Simulation summary

monoclinic AlCuS6Zn4 (P21) | HSE06 | magnetization M: 0.00 μ_B/atom
tetragonal BaBr4K4Te(110) surface (I4/m) | r2SCAN (remark: about 0.3 eV more on a face of like energy) | semilocal ionisation potential IP = E_vac − E_V: 3.86 eV | electron affinity χ from a semilocal functional: 1.11 eV
SrCa(O2)2 (C2) | r2SCANh | mean atomic volume: 13.8 A^3/atom
monoclinic Co2RuSc8(11-1) surface (C2/m), spin polarisation off | r2SCAN+rVV10 | surface energy σ: 1.48 J m-2
monoclinic AgIn3Mn3PdRh4 (P21) | r2SCAN | mass density: 9.94 g/cc | energy relative to competing phases: 23 meV per atom | cohesive energy of the solid: 4.25 eV/atom | density of states at the Fermi level: 0.27 per eV per atom
monoclinic Ga16In7LaN24 (Pm) | HSE06 | ΔH_f: -0.38 eV/atom
beta-calcium orthosilicate | r2SCAN | shear modulus G: 56 GPa | Young's modulus of elasticity: 145 GPa; vs measured: Ca2SiO4 (phase not stated): Young's modulus 140 GPa
monoclinic La15O16S8Se4Tc(10-1) surface (Pm) | r2SCAN (remark: may be polar) | surface energy σ: 0.74 J m-2
trigonal PdPt3Sn4(10-10) surface (P-3m1), slab: large | RPBE | DFT (RPBE) adsorption energy for H*: -0.08 eV | DFT (RPBE) adsorption energy for S*: 0.01 eV | ΔE_H* − ΔE_S* (RPBE): -0.09 eV
triclinic Mn35O40Sb2 (P-1) | r2SCAN+U | bulk modulus: 137 GPa
monoclinic Mg2O8PtTi2(111) surface (C2/m) | r2SCAN | surface energy σ: 1.12 J m-2
trigonal Cu5O3Tl (P-3m1) | r2SCAN+U+rVV10 | ΔH_f: -0.56 eV/atom
orthorhombic AlBa2S2Sb (Pnma) | HSE06 | ΔH_f: -1.63 eV/atom
orthorhombic BNbNi(111) surface (Cmcm), spin polarisation off | r2SCAN | surface energy σ: 2.67 J m-2
CdPt4S5 (I-4m2) | r2SCAN+rVV10 | computed electronic band gap: 0.87 eV
(CH4)(S8) (Imm2) | r2SCAN+rVV10 | mass density: 1.70 g/cc | energy relative to competing phases: 22 meV per atom | cohesive energy of the solid: 3.28 eV/atom
monoclinic C16CaHf31N16(110) surface (Cm) | r2SCAN | surface energy σ: 1.64 J m-2
orthorhombic Ge5Y3(031) surface | r2SCAN | surface energy σ: 0.85 J m-2
HgCd2Te3 (Cc) | r2SCAN+rVV10 | mass density: 6.45 g/cc | energy relative to competing phases: 4 meV per atom | cohesive energy of the solid: 2.20 eV/atom
tetragonal titanium oxide sulfate(001) surface (P4/n) | r2SCAN+U | surface energy σ: 0.41 J m-2
cubic B2Ca3N4 (I213) | HSE06 | magnetization M: 0.00 μ_B/atom
trigonal CuHf2N4Sc (P-3m1) | HSE06 | computed electronic band gap: 1.90 eV
tetragonal Al2BiIrPd2 (P4/nmm) | r2SCAN | bulk modulus: 101 GPa
monoclinic Cu11FeO16RbSr3 (Cm) | HSE06 | magnetization M: 0.19 μ_B/atom